DFT results

## orthorhombic Ba$_{4}$Cu$_{3}$In (Pmm2)
r2SCAN results
mean Bader atomic volume of barium: 34.5 Å³
mean Bader atomic volume of copper: 31.6 Å³
mean Bader atomic volume of indium: 41.4 Å³